Computed values

DFT-HSE06 run on m-hafnia, Mg–Zr complex (Mg_Hf–Zr_Hf), charge -1, spin 1/2, about C1 symmetry, nucleus: O with 3 Hf at 2.04 to 2.18 Å, 2.71 Å from the atom with the most spin (remark: this charge is never the stable one) finished: isotropic ¹⁷O hyperfine coupling a = -10.5 MHz, axial ¹⁷O hyperfine coupling b (A∥ = a + 2b) = -8.15 MHz, net spin on the atom (in its Voronoi cell) = 0.045 electrons, net s spin on the atom (in its PAW sphere) = 0.002 electrons, net p spin on the atom (in its PAW sphere) = 0.041 electrons